Q: What does HSE06 on r2SCAN geometries give for an O atom (bonded to 1 In, 1 Ga and 1 Zn; 3.83 Å from the defect) at interstitial H (charge -1; as a hydroxyl; nearest metals Ga at 2.6 Å, Ga at 2.7 Å, Zn at 2.8 Å, In at 2.9 Å and In at 3.0 Å) in low-density amorphous structure of InGaZnO4 at 5.53 grams per cubic centimetre (remark: such values missed their lab check; a learned potential made the glass; metals trap two of the electrons, and in HSE06 such forms are almost never as stable as charge +1; includes a lasting rearrangement of the glass)?
A: The ¹⁷O NMR quadrupolar coupling parameter C_Q is 5.10 MHz.